First-principles data

Within r2SCAN+rVV10 with HSE06 band edges, a sodium-for-barium substitution (NaBa) in BaTe (No. 194) (remark: further charges may be stable) is found to have a trap level E_t − E_v (1−/0) of 0.20 eV and a trap depth E_c − E_t (1−/0) of 1.81 eV.
Within HSE06, a niobium-for-titanium substitution (NbTi) in ilmenite-type ZnTiO3 is found to have an E_ZPL (hole capture, initial charge 0) of 4.05 eV, a relaxation energy for hole capture in charge state 0 of 1.16 eV, an average phonon energy ⟨ħω⟩ for hole trapping at a defect of charge 0 of 66 meV, a Huang–Rhys factor (lower bound) for hole capture in the 0 charge state of 17.5, a classical energy barrier for hole capture by multiphonon emission at charge 0 of 1.81 eV and an E_em (radiative h⁺ capture, initial charge 0) of 2.89 eV.
The (10-11) surface of KCeS2 (R-3m) (ending in half a plane of K over S) was studied in r2SCAN+rVV10, where its Ce magnetic moment (topmost sites, within atomic spheres) equals 0.99 Bohr magnetons.
Within DD-RSH-CAM, the fluorine vacancy (VF) in SrZnF4 (No. 88) is found to have a trap level E_t − E_v (0/1+) of 9.34 eV, a trap depth E_c − E_t (0/1+) of 2.51 eV, a trap level E_t − E_v (1−/0) of 9.46 eV and a trap depth E_c − E_t (1−/0) of 2.39 eV.
Within HSE06, Cl(i) migration in InP (charge state +1) (remark: not checked against measurements) is found to have a migration energy for three-dimensional diffusion of 1.27 eV.
Ga4TiO8 (No. 12) was studied in r²SCAN, where its nearest-neighbour bond length d(Ga–O) equals 1.82 Å and its nearest-neighbour bond length d(Ti–O) equals 1.92 Å.
The sulfur vacancy (VS) in rocksalt CdS was studied in DD-RSH-CAM (remark: further charges may be stable), where its trap level E_t − E_v (1+/2+) equals 1.56 eV, its trap depth E_c − E_t (1+/2+) equals 0.01 eV, its trap level E_t − E_v (0/1+) equals 1.57 eV and its trap depth E_c − E_t (0/1+) equals 0.00 eV.
Within r²SCAN, the (100) face of RbGaCr2O8 (No. 12) (top layer O, then O) is found to have a surface energy of 0.4 J/m^2.
Within r²SCAN, the (100) surface of B2 MgAg (Pm-3m) (ending in Mg over Ag) is found to have a work function Φ of 3.3 eV.
An oxygen-for-antimony substitution (OSb) in BaAgSb (No. 194) (in the growth that favours it most) was studied in r2SCAN+rVV10 with HSE06 band edges, where its midgap formation energy equals 2.76 eV.
Within r2SCAN+rVV10, the (10-1) face of baylissite (K2Mg(CO3)2·4H2O) (top layer H, then H, O2H2, O and KC, from the bulk band edges) is found to have an E_vac − E_CBM of 0.2 eV.
Within r²SCAN, the (112) face of MgTaIr2 (No. 139) (top layer MgTaIr2, then MgTaIr2) is found to have a work function Φ of 4.4 eV.
The (010) face of CrVO4-type InPO4 (No. 63) (top layer a half-occupied layer of In, then 2 O, from the bulk band edges) was studied in r²SCAN, where its E_vac − E_CBM equals 5.6 eV.
Within r²SCAN, the (100) face of BaSrCu2O4 (No. 38) (top layer BaCuO2, then SrCuO2, from the bulk band edges) is found to have an E_vac − E_CBM of 2.4 eV.
Within PBE0, C on Si's site next to Hf on Si's site in α-quartz SiO2 (P3221) (remark: C_Si–Hf_Si can rearrange into a lower defect) is found to have a pairing energy for C(Si)• + Hf(Si)× → (C(Si)-Hf(Si))• (positive if bound) of 0.95 eV and a pairing energy for C(Si)× + Hf(Si)× → (C(Si)-Hf(Si))× (positive if bound) of 0.71 eV.
Within r²SCAN, the (110) face of Th2Ag (No. 140) (top layer a half-occupied layer of Th, then 2 Ag) is found to have a work function Φ of 3.5 eV.
Within r²SCAN, the (10-10) face of HoMgIn (No. 189) (top layer In, then Ho) is found to have a work function Φ of 4.0 eV.
Nd on Cu's site in BaCu2GeS4 (P3121) (in the growth that favours it most) was studied in r2SCAN with HSE06 band edges (remark: further charges may be stable), where its formation energy at the VBM for charge state +2 equals 0.87 eV, its formation energy at the VBM for charge state +1 equals 2.23 eV, its formation energy at the VBM for charge state 0 equals 3.40 eV, its formation energy at the VBM for charge state -1 equals 5.51 eV and its formation energy at the VBM for charge state -2 equals 7.45 eV.
Within r²SCAN, the (011) face of CaCu2Al5 (No. 71) (top layer a half-occupied layer of Ca, then Al) is found to have a surface energy of 1.3 J/m^2.
Within r2SCAN+rVV10 with HSE06 band edges, an aluminum-for-zirconium substitution (AlZr) in Sc3In3ZrSe8 (No. 166) is found to have a trap level E_t − E_v (1−/0) of 0.00 eV and a trap depth E_c − E_t (1−/0) of 0.29 eV.
A random mixed crystal of Nb0.75Ta0.25S2 (No. 194) was studied in r2SCAN+rVV10, where its formation energy from the elements equals -1.2 eV atom⁻¹.
A chlorine-for-selenium substitution (ClSe) in Ba2TeSe2 (No. 139) was studied in r2SCAN+rVV10 with HSE06 band edges, where its unpaired electron count at charge +1 equals 0.00, its unpaired electron count at charge 0 equals 1 and its unpaired electron count at charge -1 equals 0.00.
A lithium-for-zinc substitution (LiZn) in ordered Mg0.25Zn0.75Se (No. 121) (site 4d at 0 0.5 0.25) was studied in r2SCAN with HSE06 band edges (remark: further charges may be stable), where its trap level E_t − E_v (1−/0) equals 0.22 eV and its trap depth E_c − E_t (1−/0) equals 2.45 eV.
Within r²SCAN, C on B's site next to Mg on B's site in BN (F-43m) is found to have a lowest energy found relative to the nearest-neighbour configuration for defects 3.61 Å apart in charge state 0 of 0.20 eV.